First-principles data

| Crystal | Symmetry | System | Method | Remark | Result | observed |
|---|---|---|---|---|---|---|
| BaCaTi2O6 | P4/mmm, #123 | - | RPBE | doubtful | directional harmonic mean hole mass ⟨1/mh*⟩⁻¹ 1.204 mₑ | - |
| Ba3W2O9 | R-3c, #167 | - | LDA | - | directional harmonic mean hole mass ⟨1/mh*⟩⁻¹ 3.284 mₑ | - |
| NbVO5 | Cm | - | RPBE | - | directional harmonic mean hole mass ⟨1/mh*⟩⁻¹ 2.249 mₑ | - |
| GaScO3 | R3m, #160 | - | r2SCAN | - | directional harmonic mean hole mass ⟨1/mh*⟩⁻¹ 0.730 mₑ | - |
| MgZnCl4 | C2/m | +1.6% biaxial strain in the (100) plane, other dimensions held | PBEsol+D3 | doubtful | directional harmonic mean hole mass ⟨1/mh*⟩⁻¹ 1.062 mₑ | - |
| MgGeO2 | P4/nmm | - | rev-vdW-DF2 | doubtful | directional harmonic mean hole mass ⟨1/mh*⟩⁻¹ 1.365 mₑ | - |
| GeSnO3 | Amm2 | - | PBE | - | directional harmonic mean hole mass ⟨1/mh*⟩⁻¹ 1.775 mₑ | - |
| Ga5P2As3 | R3m, #160 | - | PBEsol | - | directional harmonic mean hole mass ⟨1/mh*⟩⁻¹ 0.131 mₑ | - |
| antifluorite dimagnesium stannide | Fm-3m, #225 | external pressure of 4.5 GPa | r2SCAN | - | directional harmonic mean hole mass ⟨1/mh*⟩⁻¹ 0.198 mₑ; melting point 1021 K | Mg2Sn (CaF2 type, Fm-3m) at ambient pressure: hole mass = 1.3 m_e (single value for the two degenerate upper valence bands); Mg2Sn (cubic, Fm-3m) at ambient pressure: melting point = 778 °C |
| TiSiO4 | P63mc | on the lattice of SnSiO4 | LDA | doubtful | directional harmonic mean hole mass ⟨1/mh*⟩⁻¹ 1.804 mₑ | - |
| zinc monosulfide | P3m1, #156 | - | revPBE | - | directional harmonic mean hole mass ⟨1/mh*⟩⁻¹ 0.392 mₑ | ZnS (phase not stated): hole mass = 0.58 m_e (300 K, zincblende and wurtzite not distinguished) |
| CsTlTiF6 | P3m1, #156 | - | PBE | doubtful | directional harmonic mean hole mass ⟨1/mh*⟩⁻¹ 2.748 mₑ | - |
| Rb3Na2Br5 | I4/mmm, #139 | +3% (001) biaxial strain | r²SCAN+D3(BJ) | - | directional harmonic mean hole mass ⟨1/mh*⟩⁻¹ 1.822 mₑ; strain energy Es 7.659 meV/atom; mean in-plane normal stress in the tension-positive convention 1.059 GPa | - |
| SnWO5 | I4mm, #107 | external pressure of 6 GPa | PBE | doubtful | directional harmonic mean hole mass ⟨1/mh*⟩⁻¹ 1.532 mₑ | - |
| Ca2ZrGeO6 | Amm2, #38 | - | optB86b-vdW | - | directional harmonic mean hole mass ⟨1/mh*⟩⁻¹ 1.678 mₑ | - |
| polar orthorhombic zirconium(IV) oxide | - | -1% (100) biaxial strain | mBJ | - | directional harmonic mean hole mass ⟨1/mh*⟩⁻¹ 2.181 mₑ | - |
| lead zirconate titanate 50/50 | Pmm2, #25 | - | LDA+U | doubtful | directional harmonic mean hole mass ⟨1/mh*⟩⁻¹ 0.493 mₑ | - |
| CdZnSSe | Cm | -1.5% biaxial strain in the (010) plane | PBE | - | directional harmonic mean hole mass ⟨1/mh*⟩⁻¹ 0.296 mₑ; strain energy Es 3.450 meV/atom; mean in-plane normal stress in the tension-positive convention -1.362 GPa | - |
| SrBa2F6 | P-3m1 | +1.12% shear strain between [0001] and [11-20] | PBEsol | doubtful | directional harmonic mean hole mass ⟨1/mh*⟩⁻¹ 5.445 mₑ | - |
| Ga2AlN3 | P3m1, #156 | +6.75% [1-100]/[0001] shear strain | WC | - | directional harmonic mean hole mass ⟨1/mh*⟩⁻¹ 0.453 mₑ | - |
| W2Se3S | - | sheet | PBEsol | - | directional harmonic mean hole mass ⟨1/mh*⟩⁻¹ 0.442 mₑ | - |
| In3GaSe3S | - | two-dimensional (2D) nanosheet | PBEsol | doubtful | directional harmonic mean hole mass ⟨1/mh*⟩⁻¹ 5.657 mₑ | - |
| Al2NP | P-6m2, #187 | - | PBEsol | - | directional harmonic mean hole mass ⟨1/mh*⟩⁻¹ 1.286 mₑ | - |
| K2LaAlTe4 | C2/m | - | PBE | doubtful: the gap is so narrow that the bands may be inverted | directional harmonic mean hole mass ⟨1/mh*⟩⁻¹ 0.305 mₑ | - |